Computed values

DFT-r2SCAN run on Zn13Al2 (space group R-3m), neutral H interstitial, 30-atom cell finished: DOS near EF (about ±0.4 eV) = 0.249 states/eV per atom
DFT-PBEsol run on Zr2NbIn (space group P4/mmm), (110) surface, 7.5 Å film finished: surface energy γ = 1.74 J m-2
DFT-PBEsol run on Pt6Y2Si(0001) surface (space group R-3m, rhombohedral), 17.3 Å thick film finished: WF = 4.90 eV
vdW-DF-C09 run on La2PbI2 (space group C2/m) finished: volume = 38.9 Å³/atom
r2SCAN+SOC run on GaIrY (space group Pnma, orthorhombic), titanium atom occupying an yttrium lattice site (Ti_Y), 1 out of 8 (remark: doubtful: it includes the strain energy of another functional's geometry) finished: substitution energy E_sub = 1.01 eV
HSEsol run on La4Ba(101) surface (space group I4/mmm, tetragonal), 11.0 Å thick film finished: WF = 2.79 eV
DFT-r2SCAN run on Ca2IrZn6 (space group P-3m1), (0001) surface, 11.9 Å film finished: surface energy γ = 0.97 J m-2
DFT (LDA) run on Cd5SSe4(100) surface (space group Immm, orthorhombic), 3.9 Å thick film finished: valence band maximum below the vacuum level = 5.73 eV
TM run on CrV, thin (010)-oriented layer, thickness ≈ 10 Å, indexed as {110} in the underlying cubic cell, Fe substituted for the outermost Cr finished: WF = 4.75 eV
DFT (LDA) run on L10 NiFe finished: DOS near EF (about ±0.2 eV) = 0.663 states/eV per atom, avg. Fermi velocity vF = 4.340 10⁵ m/s, spin polarization near EF = -24.50 %, maximum site-projected spin moment = 2.443 μB [expt.: Fe0.5Ni0.5 (alloy, Fm-3m): ordered moment 2.6 μB (for Fe, neutron diffraction and magnetometry)]
DFT-r2SCAN run on SrP3 (space group C2/m, monoclinic) finished: volume = 22.3 Å³/atom
DFT-HSE06 run on Co3Si (space group P63/mmc, hexagonal), vanadium atom occupying a cobalt lattice site, 1 out of 18 (remark: doubtful: it includes the strain energy of another functional's geometry) finished: substitution energy E_sub = -1.37 eV
DFT-HSE06 run on La6Sn3O2 (space group I4/mmm), (101) surface, 14.3 Å film (remark: doubtful: it includes the strain energy of another functional's geometry) finished: surface energy γ = 0.79 J m-2
BEEF-vdW run on Ti2Nb4Ni9 (space group Cm) (remark: doubtful: it includes the strain energy of another functional's geometry) finished: formation enthalpy = -0.18 eV per atom
DFT (LDA) run on Ag5Se2S(100) surface (space group Imm2, orthorhombic), 10.9 Å thick film (remark: doubtful: the cells may differ in a second way, such as a distortion that only some of them made, so their differences needn't come from the stated change) finished: WF = 5.49 eV
B3LYP run on hexagonal YH3O3 finished: computed largest Eg near the Fermi energy = 5.939 eV, computed ε(lowest unoccupied) − ε(highest occupied) = 5.939 eV
DFT-HSE06 run on Cu2ZrSTe2 (space group P-1), neutral Zr-on-Cu antisite (next to 1 Cu, 2 S, 2 Te and 2 Zr), 24-atom cell finished: computed largest Eg near the Fermi energy = 0.337 eV, computed ε(lowest unoccupied) − ε(highest occupied) = 0.337 eV, net spin magnetisation per cell = 1 μB, maximum site-projected spin moment = 0.208 μB
DFT-PBEsol run on In5NAsPSb2 (space group Pm) finished: average distance from P to its 4 nearest neighbors = 2.560 Å, average distance from As to its 4 nearest neighbors = 2.623 Å
r2SCAN+D4 run on AlCuAu (space group Ama2, orthorhombic), neutral vacancy on the copper sublattice (V_Cu), supercell of 36 atoms finished: DOS near EF (about ±0.4 eV) = 0.250 states/eV per atom
GAM run on Sn3Ir4La2Sb (space group P-4m2, tetragonal), neutral vacancy on the tin sublattice (V_Sn) (4-fold site), supercell of 30 atoms finished: DOS near EF (about ±0.4 eV) = 0.677 states/eV per atom
MS-B86bl run on CaAg2Zn2 (space group I4/mmm), neutral Zn vacancy, 25-atom cell finished: DOS near EF (about ±0.4 eV) = 0.432 states/eV per atom
PET-MAD-S 1.6 (machine-learned potential) run on Pd6Ti2HfZr3 (space group Cmmm, orthorhombic) finished: highest Γ-point phonon frequency of the simulation cell = 228.5 1/cm, E_mix (ref. ZrTiPd2 and ZrHfPd2, both P4/mmm) = 5.853 meV per atom
r2SCANh run on Ba4SeTe3 (space group Pmmm), P substituting for Te (site 2 of 2), 1 in 12 finished: net spin magnetisation per cell = 1 μB, maximum site-projected spin moment = 0.314 μB
MS2 run on Pb4IrCo3Nb4 (space group P-43m, cubic) finished: electron effective mass m* = 0.99 m_e
OFR2 run on VScB4 (space group P6/mmm, hexagonal) finished: DOS near EF (about ±0.2 eV) = 0.203 states/eV per atom
GAM run on Mg6YLa (space group P4/mmm, tetragonal) finished: formation enthalpy = -0.11 eV per atom
DFT-PBEsol run on Sr2Rh4BiSb3 (space group C222), Cd substituting for Sb (5-fold site), 1 in 9 finished: substitution energy E_sub = 1.54 eV
r2SCAN+rVV10 run on Tl3ClBr2(100) surface (space group Immm, orthorhombic), 11.5 Å thick film finished: computed Eg = 2.19 eV
DFT-r2SCAN run on NbTaC2 (space group P31m, trigonal) finished: DOS near EF (about ±0.4 eV) = 0.460 states/eV per atom
mBEEF run on TlCaSbCl6(11-20) surface (space group P312, trigonal), 7.0 Å thick film finished: electron affinity χ = 3.71 eV
DFT-r2SCAN run on beta-PtO2(001) surface (space group Pnnm, orthorhombic), 7.9 Å thick film finished: surface energy γ = 2.69 J m-2
LAK run on TiHfS2 (space group Imm2, orthorhombic) finished: DOS near EF (about ±0.4 eV) = 0.162 states/eV per atom